First-principles data

LiH3F4 in R-3c, rhombohedral by r2SCAN → mean Bader charge (Li) 0.93 e, mean Bader charge (H) 0.75 e, mean Bader charge (F) -0.80 e
Sc2CSb in P6_3/mmc, hexagonal, Mössbauer signal from 121Sb nuclei by r2SCAN → isomer shift against InSb (Sb) -0.62 mm/s, quadrupole coupling (Sb) 15.07 mm/s, field gradient Vzz (Sb) -34.4 ×10²¹ V/m², field gradient's asymmetry (Sb) 0.00
Al2Cr in Pnma, orthorhombic by r2SCAN → electrons per atom (filled shells, Cr 3d) 5.2, band centre from the Fermi level (filled shells, Cr 3d) -1.97 eV, electrons per atom (filled shells, Al 3p) 2.2, band centre from the Fermi level (filled shells, Al 3p) -3.94 eV
ThBrF3 in Pnma, orthorhombic by r2SCAN → quadrupole coupling size (Br) 107 MHz, highest NQR line (Br) 53.8 MHz
MgCsAsO4 in R-3, rhombohedral by r2SCAN → energy above hull 0.0 meV/atom, cohesive energy 4.51 eV/atom, density 4.20 g/cm³
TaO2I in Cmcm, orthorhombic by HSE06 → calculated least direct gap 1.85 eV, calculated band gap with spin-orbit coupling 1.52 eV, calculated least direct gap with spin-orbit coupling 1.68 eV
C30H28N2O4 in P-1 by r²SCAN+rVV10 shifted to the HSE06 gap → onset of direct absorption at 1 per μm 3.67 eV, calculated onset above band gap 0.14 eV, onset of direct absorption at 10 per μm 4.57 eV, direct absorption at 589 nm 0.00 per μm, efficiency of an ideal solar cell 0.5 μm thick by direct absorption 0.5 %
AmNa3F8 in I4/mmm, tetragonal by r2SCAN → mean Bader charge (Na) 0.91 e, mean Bader charge (Am) 2.86 e, mean Bader charge (F) -0.70 e